Computed values

| Compound | Space group | Case | Functional | Remark | Result |
|---|---|---|---|---|---|
| TaB | Cmcm | - | MS-B86bl | - | N(E) within ~0.2 eV of E_F 0.206 states/eV per atom; avg. Fermi velocity v_F 6.753 10⁵ m/s |
| Mg2CdN2 | No. 139 | lattice parameters set to Mg2ZnN2 values | PBEsol+D3(BJ) | - | N(E) within ~0.2 eV of E_F 0.197 states/eV per atom |
| Cr3Si (trichromium silicide) | No. 225 | -0.8% uniaxial strain parallel to [001] | r2SCAN | doubtful | N(E) within ~0.2 eV of E_F 0.632 states/eV per atom; avg. Fermi velocity v_F 2.530 10⁵ m/s; spin polarisation in the vicinity of the Fermi level -99.98 %; maximum local spin moment 2.043 μB; elastic strain energy 0.410 meV/atom; uniaxial normal stress (compression negative) -1.512 GPa |
| CuNiGaAl | No. 99 | lattice parameters set to PdNiGaAl values | r2SCAN | - | N(E) within ~0.2 eV of E_F 0.231 states/eV per atom; avg. Fermi velocity v_F 8.886 10⁵ m/s; Drude ħω_p (rms average over x, y and z) 6.691 eV; Drude plasma frequency for light polarized in the basal plane 7.020 eV; free-carrier plasma energy in the c direction 5.979 eV; orientationally averaged ρλ figure of merit 10.97 10⁻¹⁶ Ω m² |
| LaRuZn | No. 187 | - | OFR2 | - | N(E) within ~0.2 eV of E_F 0.601 states/eV per atom |
| SrHg3Ga | No. 107 | under uniaxial strain of +1.5% in the [100] direction, other dimensions fixed | r2SCAN | - | N(E) within ~0.2 eV of E_F 0.420 states/eV per atom; elastic strain energy 1.048 meV/atom; uniaxial normal stress (compression negative) 0.901 GPa |
| Ga3Al2N4P | No. 160 | - | TPSS | - | N(E) within ~0.2 eV of E_F 0.064 states/eV per atom |
| SrBiAs | No. 63 | - | r2SCAN | - | N(E) within ~0.2 eV of E_F 0.333 states/eV per atom |
| NiAs-type SnCu | P63/mmc | +2.4% biaxial strain in the (10-10) plane | optB88-vdW | - | N(E) within ~0.2 eV of E_F 0.366 states/eV per atom; avg. Fermi velocity v_F 11.11 10⁵ m/s; elastic strain energy 7.004 meV/atom; average in-plane stress (tensile positive) 2.110 GPa |
| LaMnAs | No. 129 | - | LDA (VWN) | - | N(E) within ~0.2 eV of E_F 0.928 states/eV per atom; spin polarisation in the vicinity of the Fermi level -23.10 %; maximum local spin moment 1.591 μB |
| Ru5Ni | P-6m2 | - | OFR2 | - | N(E) within ~0.2 eV of E_F 0.963 states/eV per atom |
| ZrPt2SSe5 | No. 156 | +2.25% uniaxial strain parallel to [0001] | MS-B86bl | - | N(E) within ~0.2 eV of E_F 0.101 states/eV per atom |
| CrB-type nickel monoboride | - | -3% uniaxial strain parallel to [010] | TM | - | N(E) within ~0.2 eV of E_F 0.288 states/eV per atom; avg. Fermi velocity v_F 4.458 10⁵ m/s; elastic strain energy 9.669 meV/atom; uniaxial normal stress (compression negative) -13.42 GPa |
| LaYInAl | F-43m | - | LDA | - | N(E) within ~0.2 eV of E_F 0.460 states/eV per atom; avg. Fermi velocity v_F 4.493 10⁵ m/s |
| Zr2VC | No. 187 | - | optB88-vdW | - | N(E) within ~0.2 eV of E_F 1.164 states/eV per atom |
| TiPt4Al3 | No. 123 | - | HSE06 | - | N(E) within ~0.2 eV of E_F 0.369 states/eV per atom |